Computed values

When Pb4CdTe5 in I4/mmm is calculated with PBEsol, the bulk modulus is 45 GPa.

When hexagonal SrAuSi in P6̄m2, No. 187 is calculated with optPBE-vdW, the energy of formation is -0.66 eV/atom.

When monoclinic BeZn₃Te₂S₂ in C2, No. 5 is calculated with BLYP, the mean electron mass is 0.16 m_e.

We ran SG4 on rhombohedral Y₂InN in R3̄m, No. 166 and found that its volume is 20.5 Å³/atom.